DFT results

Task: estimate the r2SCAN+rVV10 result for antipolar o-Hf<sub>0.5</sub>Zr<sub>0.5</sub>O<sub>2</sub> (Pbca) with 6.25% Yb cation substitution compensated by 1.56% vacancies on the O sublattice (unstressed, disorder represented by a single Hf<sub>15</sub>Zr<sub>15</sub>Yb<sub>2</sub>O<sub>63</sub> quasirandom cell).
Answer: average Bader charge of Yb 2.20 e, average Bader charge of Hf 2.73 e, average Bader charge of Zr 2.69 e and average Bader charge of O -1.36 e